{"compound": "(10-10) NiAs-type PtSb surface", "system": "7.3 Å thick layer", "method": "vdW-DF-C09", "electron work function [eV]": 4.68}
{"compound": "Nb", "system": "(001) film, about 10 Å thick, with Ti for the outermost Nb", "method": "PW91", "electron work function [eV]": 2.73}